Computed values

Compound & Case & Method & Remark & Vertical photoionization energy for hole emission from charge state +1 [eV] \\
\hline
monoclinic HfO$_2$ & Al replacing Hf, overall spin moment 2 μB when the defect charge is +1, 1 μB when it is 0 & HSE06 & the same atoms are lower as another defect; the host also self-traps holes; such energies were too low in their lab check & 1.66 \\